Calculated properties

[r²SCAN] RbAgO [I4/mmm]: ion-clamped dielectric constant (r²SCAN) = 3.55
[r²SCAN] zinc-blende ZnPo: ion-clamped dielectric constant (r²SCAN) = 13.00
[r²SCAN] Ga2GeTe [I-42d]: ion-clamped dielectric constant (r²SCAN) = 13.82
[r²SCAN] zincospiroffite (Zn2Te3O8): ion-clamped dielectric constant (r²SCAN) = 4.06
[r²SCAN] Bi4ZnO9 [P2/c]: ion-clamped dielectric constant (r²SCAN) = 6.11
[r²SCAN] Sr3Hf2O7 [Ccce]: ion-clamped dielectric constant (r²SCAN) = 3.89
[r²SCAN] BaCdAsF [P4/nmm]: ion-clamped dielectric constant (r²SCAN) = 7.05
[r²SCAN] Sc2TiO5 [Cmc21]: ion-clamped dielectric constant (r²SCAN) = 4.39